First-principles data

1. CsLi2SbI6 (R-3): r²SCAN+rVV10 energy above the convex hull 45 meV per atom, cohesive energy per atom 2.59 eV atom⁻¹, mass density 3.91 g cm⁻³, E_form (SOC) -1.018 eV atom⁻¹